| formula | space group | method | result |
|---|---|---|---|
| orthorhombic CuPS | Pnma | r²SCAN | interband part of Im ε(ω) at a photon energy of 0.5 eV 1.5; interband part of Im ε(ω) at a photon energy of 0.75 eV 2.0; interband part of Im ε(ω) at a photon energy of 1 eV 2.1; interband part of Im ε(ω) at a photon energy of 1.25 eV 2.7; interband part of Im ε(ω) at a photon energy of 1.5 eV 3.0; interband part of Im ε(ω) at a photon energy of 2 eV 4.5 |
| Zr10Ge7 | P-31m | r²SCAN | interband part of Im ε(ω) at a photon energy of 0.5 eV 70; interband part of Im ε(ω) at a photon energy of 0.75 eV 28; interband part of Im ε(ω) at a photon energy of 1 eV 24; interband part of Im ε(ω) at a photon energy of 1.25 eV 22; interband part of Im ε(ω) at a photon energy of 1.5 eV 19; interband part of Im ε(ω) at a photon energy of 2 eV 17 |
| tetragonal Ti4InGa5 | P4/m | r²SCAN | interband part of Im ε(ω) at a photon energy of 3 eV 15; interband part of Im ε(ω) at a photon energy of 5 eV 19 |
| CaCu5-type GdFe5 | - | r²SCAN | interband part of Im ε(ω) at a photon energy of 0.5 eV 40; interband part of Im ε(ω) at a photon energy of 0.75 eV 36; interband part of Im ε(ω) at a photon energy of 1 eV 30; interband part of Im ε(ω) at a photon energy of 1.25 eV 32; interband part of Im ε(ω) at a photon energy of 1.5 eV 24; interband part of Im ε(ω) at a photon energy of 2 eV 20 |